Simulation summary

Q: What does DFT-PBE give for the neutral point defect V_Sb in Na3Sb (trisodium antimonide) in #63 (biaxial ε_∥ = -1.2% on (11-20), 32 atoms/cell) (remark: doubtful: the moment doesn't fit the electron count, so bands are partly filled on this k-mesh)?
A: The calculated highest occupied to lowest unoccupied eigenvalue gap is 0.000 eV.

Task: estimate the PBE+D3(BJ) result for the neutral point defect Si_Ge (next to 4 Si) in SnSi2CGe2 in #156 (cell size N_atoms = 24).
Answer: calculated highest occupied to lowest unoccupied eigenvalue gap 0.000 eV

Task: estimate the TPSS result for the point defect Bi_Te (site 6 of 6) in CdHg5Te6 (cadmium mercury telluride) in #1 (16.7% Bi doping).
Answer: calculated highest occupied to lowest unoccupied eigenvalue gap 0.000 eV

Q: What does revPBE+D3 give for the point defect Te_As (site 3 of 4) in Ga5As4Sb in #8 (1 out of 12)?
A: The calculated highest occupied to lowest unoccupied eigenvalue gap is 0.000 eV.

Q: What does DFT-PBE give for the neutral point defect Zn_i in CdZnSSe in #8 (cell size N_atoms = 36)?
A: The calculated highest occupied to lowest unoccupied eigenvalue gap is 0.137 eV.

Q: What does DFT-PBE give for GaAlSbBi in #160?
A: The calculated highest occupied to lowest unoccupied eigenvalue gap is 0.000 eV.

Q: What does DFT-PBEsol give for the point defect Ge_Sb in Al4PAs2Sb in #160 (1 out of 4) (remark: doubtful: the moment doesn't fit the electron count, so bands are partly filled on this k-mesh)?
A: The calculated highest occupied to lowest unoccupied eigenvalue gap is 0.000 eV.

Q: What does DFT-PBEsol give for the neutral point defect V_As (site 2 of 2) in Ga5P3As2 in #8 (cell size N_atoms = 30)?
A: The calculated highest occupied to lowest unoccupied eigenvalue gap is 0.000 eV.